DFT results

crystal & symmetry & system & method & remark & result \\
\hline
amorphous mixed oxide of indium, gallium and zinc in the atomic proportions 5:1:3 & - & O atom (bonded to 2 In and 2 Zn; 3.40 Å from the defect) at interstitial H (charge +1; as a hydroxyl; nearest metals Zn at 2.6 Å, In at 2.6 Å, In at 2.7 Å, In at 2.7 Å and In at 2.8 Å) & r2SCAN meta-GGA & not checked against measurements; a learned potential made the glass; without the cell's charged background, about 0.2 eV higher per unit of positive charge; with the core hole its sign may differ & initial-state O 1s binding-energy shift (relative to its element's mean in the defect-free film) 0.67 eV; initial-state O 1s binding-energy shift (relative to the same atom without the defect) 0.05 eV \\
SiO₂/strained-Si₀.₇₅Ge₀.₂₅(001) (in-plane lattice constant of Si) & - & Si dangling bond (backed by two Si and one Ge, a centre of the Pb family) (charge -1; 0.7 Å into the Si0.75Ge0.25 from the interface; nearest its centre are Si at 0.0 Å, Si at 2.3 Å and Si at 2.3 Å) in a stack & PBEsol on HSE06 geometries & atoms' shifts narrowly missed their lab check; one small model of the interface; the alloy is an ordered stand-in & initial-state Si 2p binding-energy shift caused by the defect (one atom 4.2 Å from the defect's centre, the higher in value of 2 sorts there) -0.28 eV \\
bromellite (BeO) & - & V_O-Hᵢ, charge +1, C3v symmetry, local vibrational mode: the 2nd highest of 2 & RPBE at r²SCAN's lattice & the H fills the vacancy; may lie within the host's longitudinal optical band & harmonic wavenumber 1106 cm-1 \\
Ge(111), with one F on each top Ge atom & - & etch step (*Ge)3GeF + MeOH(g) → (*Ge)3Ge(OCH3) + HF(g) (MeOH replacing F), 1.25 nm² cell & r²SCAN+rVV10 & - & Ge-O distance at the transition state (a bond that the reaction forms) 1.96 Å; F-H distance at the transition state (a bond that the reaction forms) 1.56 Å; O-H distance at the transition state (a bond that the reaction breaks) 1.00 Å; Ge-F distance at the transition state (a bond that the reaction breaks) 2.25 Å; lower bound on the transition state's imaginary frequency 104 cm-1 \\
Al₃GaP₄ & P-43m & point defect As_Ga, ordered alloy & r2SCAN meta-GGA & - & distance from the As atom to its nearest neighbour, P (charge 0) 2.50 Å; displacement of the As atom from the lattice site (charge 0) 0.01 Å \\
interstitial O at the asymmetric 104° grain boundary (2 -3 5)/(-1 0 -1) in MnP-type NiSi & - & site ranked 141 of 156 from the most stable by a learned potential, 0.79 solute atoms per nm² & DFT (PBEsol) & not checked against measurements; may depend on the cell's size & segregation energy from its most stable site in bulk NiSi (negative if bound) -0.02 eV \\
cubic Y2O3 & Ia-3 & Al on Y's site next to Al on Y's site, charge +1, spin 1/2, on the Y site with 6 O at a mean 2.28 Å and the Y site with 6 O at a mean 2.28 Å, about C1 symmetry, nucleus: O with 1 Al at 1.85 Å and 3 Y at 2.34 to 2.38 Å, 2.48 Å from the atom with the most spin & r²SCAN on HSE06 geometries & a lower, rearranged state exists; in a test radical the isotropic part was over 25% off the all-electron value & isotropic ¹⁷O hyperfine coupling a -29.9 MHz; axial ¹⁷O hyperfine coupling b (A∥ = a + 2b) -20.1 MHz \\
a 4-atom Bi cluster on monolayer 1T-PtSe2 & - & lowest flat-lying form & r²SCAN+rVV10 & - & shortest Bi-Bi distance within the cluster 2.94 Å; shortest distance to a surface Se atom 3.08 Å; net Bader charge on the cluster 0.50 e; net Hirshfeld spin moment on the cluster 0.0 μB; adhesion energy against the free cluster frozen in this shape (positive if bound) 1.15 eV \\
4H-CSi & - & point defect Mn_Si, 1×10²⁰ defects per cm³ on Si k sites of the 4H polytype, -1 charge state, 4 unpaired electrons each, excluding scattering by free carriers & PBEsol (partly with r²SCAN force constants) + T-matrix and Boltzmann transport & the same calculation in r2SCAN missed its lab check on dopants that give free carriers; leaves out scattering by the defect's spin or reorientation; rough, as its electronic state depends on the k-points; rough, as an atom is too loosely held to be harmonic; sensitive to a small gap between the defect's levels & mean phonon-defect scattering rate from the mass change alone (2 THz) 0.082 ns⁻¹; mean phonon-defect scattering rate from the mass change alone (3 THz) 0.48 ns⁻¹; mean phonon-defect scattering rate from the mass change alone (4 THz) 1.9 ns⁻¹; mean phonon-defect scattering rate from the mass change alone (6 THz) 25 ns⁻¹; mean phonon-defect scattering rate from the mass change alone (8 THz) 83 ns⁻¹; mean phonon-defect scattering rate from the mass change alone (12 THz) 39 ns⁻¹ \\
oxygen interstitial near the heterointerface of an amorphous HfO₂ film on amorphous In₂O₃ & - & 1.7 Å into the amorphous HfO2 from interface 2, bonded to 2 In + 1 O at charge +2, bonded to 2 Hf + 1 In at charge -2 & HSE06 hybrid DFT & one site in one model; includes a wider rearrangement of the stack; the defect moves or rebonds away from this site; not converged with the cell's size; this method missed its lab check & effective correlation energy U (charge -1) -0.99 eV \\
monoclinic O₂Zr & P2₁/c & point defect Cu_Zr, spin-polarized, total moment 1 μB at charge state 0 and 0 μB at charge state -1 & r2SCAN meta-GGA & the spin is unsure; from an extrapolated curve; such barriers missed their lab check, and real ones can be far lower & Marcus capture barrier (electron capture at charge 0) 1.61 eV \\
w-ZnO:Ca with Ca at 25% of cation sites & - & (0001) film, εxx = εyy = +2%, single SQS cell (Zn₃₆Ca₁₂O₄₈), single ferroelectric domain & DFT-LDA & the same calculation in r2SCAN+rVV10 missed its lab check & piezoelectric constant d33,f of a clamped film (along its normal) 15.11 pm/V \\
exchange reaction RuH₂Cl₂(g) + SiH₄(g) → RuH₃Cl(g) + SiH₃Cl(g) & - & - & PBE0-D3(BJ)//ωB97X-D3(BJ) & not checked against measurements; DFT didn't confirm the whole path & transition-state enthalpy at 298 K (relative to the separated reactants, singlet path, step 2 of 2) 15.0 kJ/mol \\
amorphous mixed oxide of indium, gallium and zinc in the atomic proportions 2:1:3 & - & random atom, no defects & r²SCAN ΔSCF & not checked against measurements; a learned potential made the glass & core-level O 1s binding-energy shift (relative to its element's mean in the defect-free film, mean over 56 sites) 0.02 eV; core-level O 1s binding-energy shift (relative to its element's mean in the defect-free film, lowest of 56 sites) -1.12 eV; core-level O 1s binding-energy shift (relative to its element's mean in the defect-free film, highest of 56 sites) 0.82 eV; scatter (1σ) of the core-level O 1s binding-energy shift (over 56 sites) 0.40 eV; core-level O 1s binding-energy shift (relative to its element's mean in the defect-free film, mean over the 3 sites where it's bonded to 1 Ga and 2 Zn) -0.06 eV; core-level O 1s binding-energy shift (relative to its element's mean in the defect-free film, mean over the 3 sites where it's bonded to 1 Ga and 3 Zn) 0.38 eV \\
low quartz (O₂Si) & - & S_O-Cuᵢ, charge 0, spin 1/2, about C1 symmetry, nucleus: S with 2 Si at 2.04 to 2.42 Å and 1 Cu at 2.22 Å, part of the defect, 2.22 Å from the atom with the most spin & DD-PBE0 on HSE06 geometries & this charge is never the stable one & quadrupole coupling eQVzz/h of ³³S 15.5 MHz; net spin on the atom (in its Voronoi cell) 0.232 electrons \\
La:HfO₂, monoclinic P21/c, with La on 6.25% of cation sites, compensating V_O on 1.56% and uncompensated V_O on 1.56% of O sites & - & σ = 0, single SQS configuration, Hf₃₀La₂O₆₂ & HSE06 on r²SCAN+rVV10 geometries & not checked against measurements & highest filled level relative to the polar Pca21 phase's (aligned at the anions) 0.07 eV; lowest empty level relative to the polar Pca21 phase's (aligned at the anions) 0.15 eV \\
aqueous conversion of [La(C6H4O2)2(H2O)5]⁻ (distorted capped square antiprismatic, singlet, ligand bound by 4 phenolic O) to [La(C6H4O2)2(H2O)5]⁻ (dodecahedral, singlet, ligand bound by 3 phenolic O) & - & ligand, in any protonation state: catecholate & ωB97M-V/SMD//B3LYP-D4 with no outer waters & not checked against measurements & standard Gibbs energy change at 25 °C 11.2 kJ/mol \\
TiO2 & I41/amd & cleavage on the (101) plane, anatase structure, cut between atomic planes 1.18 Å apart, with O outermost on both sides & r2SCAN meta-GGA & on a k-mesh that may miss the band edges & theoretical band gap (at a rigid opening of 0.15 Å) 2.56 eV; theoretical band gap (at a rigid opening of 0.3 Å) 2.51 eV; theoretical band gap (at a rigid opening of 0.38 Å) 2.49 eV; theoretical band gap (at a rigid opening of 0.45 Å) 2.46 eV; theoretical band gap (at a rigid opening of 0.6 Å) 2.42 eV; theoretical band gap (at a rigid opening of 0.8 Å) 2.37 eV \\
RuSi & Pm-3m & interstitial argon diffusion, Ar on the Si sublattice in equilibrium, displaced Si ejected, ambient 1 bar of Ar, dilute-limit, compound formation neglected & RPBE + harmonic transition-state theory on rescaled r²SCAN geometries and vibrations & not checked against measurements; the small cell strains the interstitial, raising its energy; the small cell strains the saddle, raising its energy & log10 of the permeability in atoms/(m s) (100 °C) -181.5; log10 of the permeability in atoms/(m s) (400 °C) -93.8; log10 of the permeability in atoms/(m s) (800 °C) -53.2 \\
amorphous gallium zinc oxide with an atomic Ga:Zn ratio of 1:1 & - & O atom (neighbours Ga at 1.82 Å (which has 4 O), Ga at 1.94 Å (3 O), Ga at 1.96 Å (5 O); 2.8 Å from the defect) at an O vacancy (charge 0; the missing O was bonded to 3 Ga; nearest metals Ga at 1.5 Å, Ga at 1.7 Å, Ga at 2.7 Å, Zn at 3.1 Å and Zn at 3.2 Å), broadening of 1 eV, energy axis shifted so the ZnO peak matches experiment & r²SCAN with a full core hole & such values missed their lab check; a learned potential made the glass & onset of the O K-edge absorption (where the cross-section reaches 0.25 Mb) 532.57 eV; centroid of the O K-edge absorption (over 528 to 548 eV) 538.76 eV; peak energy of the O K-edge absorption (1st of 3 peaks) 535.7 eV; peak energy of the O K-edge absorption (2nd of 3 peaks) 540.2 eV; peak energy of the O K-edge absorption (3rd of 3 peaks) 547.2 eV \\
adsorbed Fe cluster of size n = 5 on Mo(110) & - & energetically best mounded or standing shape & r²SCAN+rVV10 & - & shortest Fe-Fe distance within the cluster 2.31 Å; shortest distance to a surface Mo atom 2.45 Å; net Bader charge on the cluster -0.12 e; net Hirshfeld spin moment on the cluster 14.8 μB; adhesion energy against the free cluster frozen in this shape (positive if bound) 11.27 eV \\
CuAu-I ordered InGaAs2 & P-4m2 & C on As's site next to Sn on In's site, In and Ga in alternate (001) planes (the real alloy is mostly random), charge 0, Cs symmetry, local vibrational mode: the highest of 3 & HSE06 at r²SCAN's lattice & - & harmonic wavenumber (64-site cell, one k-point) 547 cm-1 \\
free-standing 2H-WTe₂ monolayer with an Te interstitial inside the layer & - & - & r²SCAN+rVV10 & the same atoms are lower as another defect; such values missed their lab check & transition level below conduction band (0/-1) 0.00 eV \\
MgO & Fm-3m & Al on Mg's site next to B on Mg's site, in its lowest form at each charge & DD-r²SCAN & the supercell may bias an open shell's anisotropy; not checked against measurements & lowest principal value of the elastic dipole (positive if it expands the crystal) (charge +1, Fermi level at the valence band top) -8.4 eV; middle principal value of the elastic dipole (positive if it expands the crystal) (charge +1, Fermi level at the valence band top) -4.8 eV; highest principal value of the elastic dipole (positive if it expands the crystal) (charge +1, Fermi level at the valence band top) 4.8 eV \\